Computed values

According to HSE06 at r²SCAN's lattice, N substituting for As next to Cu substituting for Ga (NAs–CuGa) in zinc-blende GaAs (defect charge -2, point group C3v) has an average N–Ga bond length (3 bonds of the defect N, 64-site supercell, single k-point) of 1.983 Å.